* HfMoN₂ in P-3m1, +1% biaxial strain in the (0001) plane: PET-OMat-S (machine-learned potential) strain energy per atom 2.165 meV/atom, avg. in-plane stress (+ = tension) 3.197 GPa
* ordered W₀.₇₅Mo₀.₂₅O₃ in Pmm2, -0.8% biaxial strain in the (001) plane: MACE-MPA-0 (machine-learned potential) strain energy per atom 2.431 meV/atom, avg. in-plane stress (+ = tension) -3.345 GPa
* NbWSi₄ in Amm2, +2.4% biaxial strain in the (010) plane: r2SCAN meta-GGA (remark: doubtful) strain energy per atom 16.58 meV/atom
* Zr₅CuPb₃ in P6₃/mcm, +1% biaxial strain in the (0001) plane, other dimensions held: MACE-MPA-0 (machine-learned potential) strain energy per atom 4.117 meV/atom, avg. in-plane stress (+ = tension) 2.895 GPa
* Ga3AlP3As in Cm, +1.5% biaxial strain in the (001) plane: PET-OMat-S (machine-learned potential) strain energy per atom 4.148 meV/atom, avg. in-plane stress (+ = tension) 2.021 GPa
* CdAs₂ in I4₁22, +1% biaxial strain in the (001) plane: DFT (PBEsol) strain energy per atom 0.768 meV/atom, avg. in-plane stress (+ = tension) 0.600 GPa
* ordered Na₀.₅Li₀.₅VSe₂ in P2/m, +1.5% uniaxial strain along [001], other dimensions held: MACE-MPA-0 (machine-learned potential) strain energy per atom 1.068 meV/atom, σ (uniaxial, tension positive) 1.138 GPa
* SnSi₂Ge₃ in I-4m2, -3% biaxial strain in the (001) plane: GFN1-xTB (tight binding) strain energy per atom 14.40 meV/atom, avg. in-plane stress (+ = tension) -3.229 GPa
* CuSn4AuBi4 in C2, +0.8% biaxial strain in the (001) plane: SevenNet-0 (machine-learned potential) strain energy per atom 0.544 meV/atom, avg. in-plane stress (+ = tension) 0.387 GPa
* Mg2Pb3S4Se in Imm2, +3% biaxial strain in the (001) plane, other dimensions held: PET-MAD-S 1.6 (machine-learned potential) strain energy per atom 16.13 meV/atom, avg. in-plane stress (+ = tension) 3.409 GPa
* C, sheet, +1% biaxial strain in its plane: DFT-LDA strain energy per atom 6.798 meV/atom, average in-plane stress σ_2D (+ tensile, − compressive) 4.112 N/m
* TiSe₂, sheet, -2% biaxial strain in its plane: PET-OMAD-S (machine-learned potential) strain energy per atom 6.028 meV/atom, average in-plane stress σ_2D (+ tensile, − compressive) -1.458 N/m